Calculated properties

Within DD-r2SCANH, Sr2AcYO4I2 (Amm2) is found to have a computed bandgap energy of 5.1 eV.

Within r²SCAN, a neutral Se monovacancy (V_Se) (next to 1 Cu and 3 Pd) in Pd5CuSe8 (I-4m2, tetragonal) (28-atom cell) is found to have an average nearest-neighbor outward relaxation at the defect site of 0.206 Å and a displacement d_max of the most displaced host atom of 0.740 Å.

Within HSE, a La3In2(010) slab (Immm, orthorhombic) (3.7 Å film) is found to have a work function of 3.8 eV.

The (10-10) surface of Hf2Si (P-62m) (12.5 Å film) was studied in v2-sregTM, where its N(E) within ~0.2 eV of EF equals 0.729 states/eV per atom.

Within MS-B86bl, PtIn5 (C2/m) is found to have a N(E) within ~0.4 eV of EF of 0.239 states/eV per atom.

thulium disilicate (C2/m, monoclinic) was studied in r²SCAN (remark: not the ground state), where its total magnetic moment per atom equals 0.4 μ_B/atom.

Within GGA-PBEsol, an Ag-for-Fe substitution (Ag_Fe) (site 2 of 5) in Fe5Co2Ni (R3m, rhombohedral) (1 in 20) is found to have a substitution energy of 1.0 eV.

an Au2In(101) slab (I4/mcm, tetragonal) (13.6 Å film) was studied in HSE (remark: doubtful), where its N(E) within ~0.2 eV of EF equals 0.270 states/eV per atom.

Ir12Co2Ni (I4/m, tetragonal) was studied in PET-OMat-S (machine-learned potential), where its volume per atom equals 14 Å3/atom.

Sc4AgZn (P4/mmm, tetragonal) was studied in TM, where its N(E) within ~0.2 eV of EF equals 1.511 states/eV per atom.

Within optB86b-vdW, the neutral As self-interstitial (As_i) in Ga3Al2As3Sb2 (Imm2, orthorhombic) (30-atom cell, from the pure elements) (remark: doubtful: it includes the strain energy of another functional's geometry) is found to have a defect formation energy of 2.7 eV.

TiRhZn (P-3m1, trigonal) was studied in GGA-PBEsol (remark: without LO-TO splitting), where its highest phonon wavenumber at q = 0 (without LO–TO splitting) equals 278 cm⁻¹.

Within DFT-LDA, the (100) surface of YCuBi2 (P4/nmm) (9.0 Å film) is found to have a work function of 4.2 eV.

a CoIn2(100) slab (Fddd, orthorhombic) (6.4 Å film) was studied in MACE-MPA-0 (machine-learned potential), where its surface formation energy equals 1.0 J/m2.

Ta substituting for Co in Co2B (I4/mcm) (1 in 16) was studied in HSE, where its N(E) within ~0.4 eV of EF equals 0.216 states/eV per atom, its spin polarization near the Fermi level equals 6.32 %, its total spin moment per cell equals 22.14 Bohr magnetons and its largest atomic spin magnetic moment equals 1.980 Bohr magnetons.

Within rMS-RPBEl, a HfTa2MoC4(010) slab (C2/m, monoclinic) (6.3 Å film) (remark: doubtful: it includes the strain energy of another functional's geometry) is found to have a surface formation energy of 3.0 J/m2.

a Ca2ScSbO6(010) slab (P21/c, monoclinic) (8.5 Å film) was studied in HISS+SOC, where its computed bandgap energy equals 4.7 eV.

a SrCu2SiS4(100) slab (I-42m, tetragonal) (9.2 Å film) was studied in DFT-LDA, where its E_vac − E_CBM equals 3.5 eV.

Within r²SCAN, a Zn-for-Ta substitution (Zn_Ta) in Ba3SrTa2O9 (P-3m1, trigonal) (1 in 4) is found to have a total spin moment per cell of 3 Bohr magnetons and a largest atomic spin magnetic moment of 0.624 Bohr magnetons.

Within MACE-MPA-0 (machine-learned potential), InGa2Al2P5 (Cm) (remark: without LO-TO splitting) is found to have a highest phonon wavenumber at q = 0 (without LO–TO splitting) of 418 cm⁻¹.

A neutral Si interstitial in Hf2RuSi2 (P4/mbm) (30-atom cell, from the pure elements) was studied in HSE (remark: doubtful: it includes the strain energy of another functional's geometry), where its defect formation energy equals 1.4 eV.

Co4IrPtCu4Al6 (Fmm2, orthorhombic) was studied in PET-OMat-S (machine-learned potential), where its Hill-averaged shear modulus GH equals 54.83 GPa, its modulus of elasticity (Hill average) equals 148.0 GPa, its max. Γ phonon freq. (computed cell) equals 364.5 cm⁻¹, its enthalpy of mixing ΔH_mix from the Pmm2 end members Co2PtCu2Al3 and Co2IrCu2Al3 equals 1.334 meV/atom, its νH equals 0.350 and its longitudinal wave speed cL in a polycrystal equals 5.257 km s⁻¹.

LaZn3Al (I4mm) was studied in SevenNet-l3i5 (machine-learned potential), where its ΔEf equals -0.4 eV/atom.

a Hf2GaC(11-20) slab (R-3m, rhombohedral) (8.1 Å film) was studied in r2SCAN+SOC, where its work function equals 3.3 eV.